Calculated properties

Within HSE06+BSE, Li₂UO₄ (Cmmm, #65) (remark: doubtful) is found to have an E_b (lowest direct exciton) of 1.811 eV.
Within r2SCAN0, Ba₂Zn₂PBiO (Cm, #8) is found to have a calculated minimum direct energy gap of 1.650 eV.
Within PET-OMAD-S (machine-learned potential), SrPtSbAs (P1̄, #2) is found to have a volume per atom of 23.9 Å^3/atom.
Within DFT (r2SCAN), SrRh₂SiGe (I4mm, #107) is found to have a formation energy from the elements of -0.92 eV atom⁻¹.
Ba2Sc2O5 (C2/m) was studied in DFT (r2SCAN), where its volume per atom equals 16.6 Å^3/atom.
Within TASK, Mg₂YSbO₆ (R3, #146) is found to have an average electron effective mass of 0.62 m_e.
Within MACE-MPA-0 (machine-learned potential), Zn3Al3Si2TaO14 (P321) is found to have a min. optical phonon freq. at Γ (imag. as negative) of -106.2 cm⁻¹.
MoRu₆Co (Cmm2, #35) was studied in DFT (r2SCAN), where its DOS near E_F (about ±0.2 eV) equals 0.942 states/eV per atom.